DFT results

Compound, Space group, Case, Method, Remark, Result
GdYPt2Pb2, "R3m, no. 160", -, hybrid DFT (HSE06), -, net magnetization 1.3 μB/atom
ordered Sn0.25Ge0.25Si0.5O2, "Cmm2, no. 35", "(100) in-plane biaxial strain of +1.6%, no out-of-plane cell relaxation", PBEsol+D3, -, average electron effective mass 0.28 m₀
ordered In0.5Ga0.5As0.5Sb0.5, "Cm, no. 8", -, DFT (PBE), -, shortest center-to-vertex distance in the Sb coordination polyhedron 2.648 Å; distance from antimony to the furthest atom in its first coordination sphere 2.867 Å
NbSTe, "P-6m2, no. 187", with the lattice vectors of ReSTe, PBE+D3(BJ), -, DOS near EF (about ±0.2 eV) 1.004 states/eV per atom
SiC, P-6m2, -, DFT (r2SCAN), doubtful: it includes the strain energy of another functional's geometry, relative total energy (R3m phase taken as zero) 1478 meV per atom
Al3P2As, "Imm2, no. 44", -, PET-OMat-S (machine-learned potential), -, lowest zone-center optical phonon frequency (negative if imaginary) 108.3 1/cm
Mg2ZnCl6, "C2/m, no. 12", -, PBE+D3(BJ), -, static dielectric constant 6
PdRuSi2, "P21/m, no. 11", -, r2SCAN+rVV10, doubtful: it includes the strain energy of another functional's geometry, enthalpy of formation -0.6 eV per atom
ordered Rb0.5K0.5Au, "Fm-3m, no. 225", under 4 GPa, DFT (r2SCAN), -, computed E_gap 0.0 eV
ordered Cd0.25Zn0.75S, "Amm2, no. 38", -, DFT (PBEsol), -, average electron effective mass 0.17 m₀
LaB2C2, "P4/mbm, no. 127", -, DFT (LDA), -, DOS near EF (about ±0.2 eV) 0.199 states/eV per atom
Mg6ZnO7, "R-3m, no. 166", -, DFT (PBEsol), -, lattice constant a 2.987 Å; c 51.13 Å; crystallographic density Dx 4.076 g cm⁻³; average nearest-neighbor distance 2.107 Å